Calculated properties

compound; case; functional; remark; result
α-cristobalite SiO2(101) slab bearing 4.9 single silanols (≡Si-OH) per square nanometer of surface; "band of the symmetric Mo-O stretch of OH bonded to Mo (mixed with the motion of the slab's own bonds; one mode per cell) at the reacting site after the step O-MoCl3(OH)* + H2O → O-MoCl2(OH)2* + HCl (earlier: MoCl5 binds at O-H and loses Cl as HCl, then H2O replaces the grafted group's Cl with OH, releasing HCl), cell covering 1.6 square nanometres"; r²SCAN+rVV10; the product may have lower forms; "average length of the stretching bonds 1.868 Å; longitudinal Cartesian force constant between the bonded atoms 21.3 eV/Å²"
β-Si3N4(10-10) surface terminated with 4.5 NH2 and 4.5 NH per nm²; band of the antisymmetric N-H stretch of hydrogen-bonded NH2 bonded to Si (one mode per cell) at the reacting site after the step N-H* + HfCl4 → N-HfCl3* + HCl, cell covering 1.3 square nanometres; r²SCAN+rVV10; the product may have lower forms; "average length of the stretching bonds 1.015 Å; longitudinal Cartesian force constant between the bonded atoms 40.3 eV/Å²; dHB(H···N) 2.19 Å"
H–Si(100)(2×1) with one Si–H bond per dimer atom; band of the N-C stretch of CH3 bonded to N (one mode per cell) at the reacting site after the step Si-H* + Hf(NEtMe)4 → Si-NEtMe* + HfH(NEtMe)3, cell covering 1.2 square nanometres; PBEsol; the product may have lower forms; average length of the stretching bonds 1.450 Å
a-InGaZnO4 with 6.9 surface OH sites per nm²; "band of the Si-N stretch of NH bonded to C and Si (mixed with the rock of SiH2 bonded to N and O; one mode per cell) at the reacting site before the step O-SiH2(NHtBu)* + H2O → O-SiH2(OH)* + tBuNH2 (earlier: SiH2(NHtBu)2 binds at O-H and loses NHtBu as tBuNH2), cell covering 1.2 square nanometres"; PBEsol; one small patch, and a learned potential made the glass; average length of the stretching bonds 1.761 Å
hydroxylated monoclinic HfO2(-111), with 2.3 terminal OH and 2.3 bridging OH per nm²; "band of the symmetric Hf-O stretch of OH bonded to two Hf (mixed with the bend of OH bonded to two Hf; Hf-O stretch of OH bonded to two Hf; 2 modes per cell) at the reacting site after the step O-H* + HfCl4 → O-HfCl3* + HCl, 1.3 nm² cell"; PBEsol; the product may have lower forms; average length of the stretching bonds 2.104 Å
bare Ru(0001) surface; "band of the C-C stretch of CH bonded to two C and Co (mixed with the bend of CH bonded to two C and Co; the higher in wavenumber of 2 such; 2 modes per cell) at the reacting site after the step CoCp(CO)2 → Co(C5H5)(CO)* + CO*, cell covering 1.0 square nanometres"; PBEsol; the product may have lower forms; average length of the stretching bonds 1.430 Å